We ran PBE+D3(BJ) on orthorhombic CdSn₂Zn₃O₆ [Pmm2, #25] and found that its ΔHf is -1.10 eV atom⁻¹.
When rhombohedral CdRuPSb [R3m, #160] is calculated with LDA (remark: doubtful: it includes the strain energy of another functional's geometry), the ΔHf is 0.15 eV atom⁻¹.
When tetragonal NaCuF₂ [P4/mmm, #123] is calculated with PBE+D3(BJ), the ΔHf is -1.75 eV atom⁻¹.
When InAlPSb [P3m1] is calculated with PET-OMat-S (machine-learned potential), the ΔHf is -0.22 eV atom⁻¹.
We ran SCAN on tetragonal Ca₂HfZrO₆ [P4/mmm, #123] (remark: doubtful: it includes the strain energy of another functional's geometry) and found that its ΔHf is -3.54 eV atom⁻¹.
In the lab, Al2O3 (rhombohedral, R-3c) shows a formation enthalpy of -1675.7 kJ/mol (298 K). When θ-Al₂O₃ [C2/m, #12] is calculated with PBE, the ΔHf is -2.98 eV atom⁻¹.
When tetragonal HfZr₇N₈ [I4/mmm, #139] is calculated with PBE, the ΔHf is -1.76 eV atom⁻¹.
We ran LDA on tetragonal MoCoAl₂ [P4/mmm, #123] and found that its ΔHf is -0.38 eV atom⁻¹.
When rhombohedral Y₂Sc₅N₇ [R3̄m, #166] is calculated with PET-MAD-S 1.6 (machine-learned potential), the ΔHf is -2.11 eV atom⁻¹.
When hexagonal LuGaGe [P6̄m2, #187] is calculated with PBE, the ΔHf is -0.47 eV atom⁻¹.
As measured, InS (Pnnm) has a formation enthalpy of -33 kcal/mol (298 K). We ran PBEsol on InS [P63/mmc] and found that its ΔHf is -0.42 eV atom⁻¹.
When HgZn3S2Te2 [P3m1] is calculated with PET-OMat-S (machine-learned potential), the ΔHf is -0.42 eV atom⁻¹.